Simulation summary

crystal	symmetry	system	method	remark	result
In2O3S3Si2	P1, #1	-	DD-r2SCANH	-	calculated band gap 3.15 eV
CuPdRhTi	Pmmm, #47	-	PBEsol	-	isotropic Poisson ratio (VRH) 0.303; polycrystalline longitudinal elastic wave velocity vl 5.850 km/s; isotropic aggregate VS 3.112 km/s; Debye temperature ΘD from the average sound velocity 435.1 K
CrMnNb2	Fm-3m, #225	+1% uniaxial strain parallel to [001]	LDA	-	calculated band gap 0.00 eV
AsGa2O8Ta	Cmmm, #65	-1.2% (010) biaxial strain	r2SCAN+D3(BJ)-ATM+SOC	-	calculated minimum direct energy gap 2.026 eV
K4Na4OSSe2	I4mm, #107	-	HSE06	-	max. Γ phonon freq. (computed cell) 283.9 cm^-1
La2PtSi2Zn	P-6m2, #187	-	PBEsol	-	elastic modulus C33 113.0 GPa; elastic modulus C44 45.96 GPa; orientationally averaged unscreened plasma frequency 2.700 eV; in-plane Drude plasma frequency 3.054 eV; free-carrier plasma energy in the c direction 1.792 eV; orientation-averaged ρλ product 19.15 10⁻¹⁶ Ω m²
ordered CuGa0.5Al0.5S1.5Se0.5	P1, #1	-	PBEsol	doubtful	static εr 10.4
ordered CaHf0.5Zr0.5N2	P2/m, #10	-	PBEsol	doubtful	conduction-band effective mass 0.24 m_0